DFT results

According to HSE06 on r2SCAN geometries, an In atom (bonded to 5 O; 2.88 Å from the defect) at an O vacancy (charge +2; the missing O was bonded to 3 In; nearest metals In at 2.4 Å, In at 2.6 Å, In at 2.9 Å, Zn at 3.1 Å and In at 4.0 Å) in low-density amorphous InGaZnO4 (4.75 g/cm³) (remark: such values missed their lab check, which had only other elements; a learned potential made the glass) has a quadrupole coupling C_Q of ¹¹⁵In of 432 MHz.